With rev-vdW-DF2, we obtain for the reaction Si3H8* → SiH3SiHSiH3* + H* on Ru/Si-terminated CsCl-type RuSi(110) (remark: the surface itself rearranges; it probably has a faster way to split) a Si-H bond length in the transition state (breaking bond) of 2.23 Å, a ν_imag of the transition state (magnitude, slab frozen) of 121 1/cm, a net charge on the adsorbate at the saddle point (Bader partitioning) of 0.18 e and a ZPVE correction to the forward barrier height of -0.04 eV. With transition-state theory on ωB97M-V//r2SCAN+rVV10, we obtain for the reaction O-H* + MoF6 → O-MoF5* + HF on native oxide of tungsten, modeled as amorphous WO3 with 4.1 OH per nm² (1.46 nm² slab cell, gas phase at 10 Pa) (remark: r2SCAN+rVV10 missed its lab check on sticking probabilities; an upper limit; one patch of a glass that a learned potential made; with estimated vibrations) an Arrhenius activation energy of the surface reaction starting from the adsorbed state at 250 °C of 0.90 eV, a log10 k_fwd (k_fwd in s⁻¹, adsorbed reactant) at 250 °C of 2.2 and a log10 of the reaction probability at 250 °C of -9.4. With DFT-r2SCAN, we obtain for B2 AgCd (remark: the lattice has imaginary phonons at 295 K in one or more functionals) a cell parameter a of 3.345 Å. Measurements on it find a = 3.33 Å (β', B2, phase below 210 °C). With HSE06 on r2SCAN geometries, we obtain for an H atom (neighbours Ga at 1.98 Å (which has 3 O); nearest O at 2.51 and 2.60 Å; H at 0.843 Å) at an O vacancy holding two H (charge +1; as H2; the missing O was bonded to 3 Ga; nearest metals Ga at 1.8 Å, Ga at 2.2 Å, Ga at 2.3 Å, Ga at 3.3 Å and In at 3.4 Å) in amorphous indium gallium oxide with an atomic In:Ga ratio of 1:1 (remark: a learned potential made the glass; it may ionize in a larger cell; this form is never the stable one in HSE06) a s-orbital spin population in the atom's PAW sphere of 0.014 electrons. Calculations on the reaction O-H* + HfCl4 → O-HfCl3* + HCl at a full inhibitor layer of bis(dimethylamino)dimethylsilane (bound by SiMe2(NMe2)2 + H* → SiC4H12N* + C2H7N; 1.4 per nm²) on native copper oxide modeled as Cu2O(100) with 5.6 bridging OH nm⁻² (1.43 nm² slab cell, gas phase at 10 Pa) with transition-state theory on r2SCAN+rVV10 (remark: not checked against measurements; with estimated vibrations) yield an Arrhenius activation energy of the surface reaction starting from the adsorbed state at 250 °C of 1.15 eV, a log10 of the pre-exponential factor for the reaction from the adsorbed state in s⁻¹ at 250 °C of 13.1, a log10 k_fwd (k_fwd in s⁻¹, adsorbed reactant) at 250 °C of 2.0, a log10(k_rev/s⁻¹) at 250 °C of 10.5 and a log10 of the reaction probability at 250 °C of 0.0. Calculations on the reaction C (adatom) + Ge (top layer) → C (top layer) + Ge (adatom) (an adatom's exchange into the top layer) on clean Ge(001)-2x1 (2.56 nm² supercell) with HSE06-D3(BJ)//r2SCAN+rVV10 (remark: not checked against measurements) yield a reaction energy ΔE of -0.83 eV. With PBE0-D3(BJ)/SMD//B3LYP-D4 with 12 explicit outer waters, we obtain for [Co(H2O)6]²⁺ + CH4N2S ⇌ [Co(CH4N2S)(H2O)5]²⁺ + H2O in water (ligand, in any protonation state: thiourea) (remark: the same calculation in ωB97M-V/SMD missed its lab check; the method's mean absolute error on like measurements is 2.2 log units; a structure keeps a stray imaginary mode) a log K for binding at 25 °C of 0.1. Calculations on a surface F atom (bonded to 2 Hf; 0.1 Å above the adsorbate-free surface's top heavy atom; one of 2 alike) beside reacted F2 (split into 2 × F (on Hf)) on fluorinated (-111) facet of m-HfO2 (θ_F = 18.3 nm⁻²) (surface concentration Γ = 0.76 nm⁻²) with r2SCAN ΔSCF on r2SCAN+rVV10 geometries (remark: its lab check passed, but had no case like this; the surface is metastable, as it has a lower form; other products may be lower) yield a BE(F 1s) relative to E_vac of the surface prior to adsorption (single-line experimental calibration) of 693.33 eV. With r2SCAN+rVV10, we obtain for W(CO)6 adsorbed on the clean β-Ga2O3(010) surface (molecular adsorption, coverage 0.73 nm⁻²) (remark: the surface is metastable, as it has a lower form) a surface distortion energy of 1.87 eV, a deformation energy of the adsorbate of 1.99 eV, an interaction energy between the deformed adsorbate and the deformed surface of -5.59 eV and a ΔEc,nl on adsorption (nonlocal dispersion term) of -0.65 eV. With transition-state theory on CCSD(T)//PBE0-D3(BJ), we obtain for the gas-phase reaction WHCl4 → WCl3 + HCl (remark: not checked against measurements; a large T1 diagnostic; the program warned about an electronic state; the products need a change of spin) a lg(k∞/s⁻¹) at T = 200 °C of -5.9, a lg(k∞/s⁻¹) at T = 300 °C of -2.4 and a lg(k∞/s⁻¹) at T = 400 °C of 0.1. With DFT-r2SCAN, we obtain for the vacancy–Si complex (Vac_O–Si_Hf) in HZO (Pc) (polar orthorhombic, layer-by-layer Hf/Zr ordering on (001), defect charge +2, O site (nearest neighbors: 2 Hf at 2.04–2.14 Å, 1 Zr at 2.17 Å)) a Bader charge on a single O atom at 1.3 Å from the defect centre of -1.53 e, a Bader charge on a single O atom at 1.7 Å from the defect centre of -1.52 e, a Bader charge on a single O atom at 1.9 Å from the defect centre of -1.51 e, an O QTAIM charge (single atom, 2.8 Å from the defect centre, lower-valued of 2 site types there) of -1.50 e, an O QTAIM charge (single atom, 2.8 Å from the defect centre, higher-valued of 2 site types there) of -1.29 e and a Bader charge on a single Zr atom at 2.8 Å from the defect centre of 2.65 e. With r2SCAN-D4//ωB97X-D3(BJ), we obtain for the gas-phase dissociation LaEtCl2 → LaCl2 + C2H5 (remark: not checked against measurements) a bond dissociation energy D_0 of 2.50 eV. With binary-encounter-Bethe (BEB) theory on Hartree-Fock orbitals with an ωB97M-V threshold, we obtain for gaseous MoOCl4 (name: tetrachlorooxomolybdenum) (remark: not checked against measurements; Hartree-Fock's electronic state may differ from DFT's) a total EI cross section (12 eV) of 0.0980 Å², a total EI cross section (15 eV) of 1.27 Å², a total EI cross section (20 eV) of 4.96 Å², a total EI cross section (30 eV) of 10.4 Å², a total EI cross section (50 eV) of 15.0 Å² and a total EI cross section (70 eV) of 16.1 Å². With r2SCAN-D4/SMD//B3LYP-D4, we obtain for the Si-N bond-breaking reaction in wet etching of silicon nitride by aqueous F⁻ (cluster model Si(NH2)2F-NHSiH3) (no further explicit waters, etchant at 1 mol/L, associative path) (remark: this method missed its lab check; with so few waters the separated reactants lie too high, so the etchant seems too reactive) a Gibbs free energy of the reactant complex relative to the separated reactants at 25 °C of -10.3 kJ mol⁻¹, a G(TS1) − G(separated reactants) for Si–F formation at 25 °C of 8.3 kJ mol⁻¹, a free energy of the adduct intermediate relative to the isolated reactants at 25 °C of -63.1 kJ mol⁻¹, a G(TS2) − G(separated reactants) for the Si–N bond-breaking step at 25 °C of 58.0 kJ mol⁻¹ and a relative Gibbs energy of the post-reaction complex (25 °C, separated reactants as zero) of 32.0 kJ mol⁻¹. With r2SCAN+rVV10, we obtain for 1,3-dimethylimidazol-2-ylidene adsorbed on Co(0001), with a full layer of H in fcc hollows (molecular adsorption, coverage 1.19 nm⁻²) (remark: at best metastable, as a reacted form is lower in r2SCAN+rVV10; a bond of the surface opens) a surface distortion energy of 1.06 eV, a deformation energy of the adsorbate of 0.15 eV, an interaction energy between the deformed adsorbate and the deformed surface of -2.21 eV and a ΔEc,nl on adsorption (nonlocal dispersion term) of -0.45 eV. With r2SCAN+rVV10//rev-vdW-DF2, we obtain for CH3C(C)CHC(C)CH2 adsorbed on Ru(10-15) (remark: the same calculation in rev-vdW-DF2 missed its lab check) a ΔE_form (ref. CH4(g) and H2(g)) of 4.89 eV.